DFT results

Task: estimate the r2SCAN result for PrRbSe2 in R-3m (at 1 GPa).
Answer: calculated band gap 0.00 eV

Task: estimate the PBEsol result for Cu4AuCo in Pmmm.
Answer: density of states within about 0.2 eV of the Fermi level 0.723 states/eV per atom, spin polarisation near the Fermi level -60.43 % and largest spin moment on one atom 1.581 μB